| formula | symmetry | measured | functional | result |
|---|---|---|---|---|
| orthorhombic Ga3 P2 Sb1 | #44 | - | MACE-MPA-0 (machine-learned potential) | elastic Debye temperature 329.5 K |
| orthorhombic Co1 Fe1 | #74 | Co1 Fe1 (Pm-3m): saturation moment per atom = 2.5 μB (0 K) | DFT (PBEsol) | net moment 2.2 μB/atom |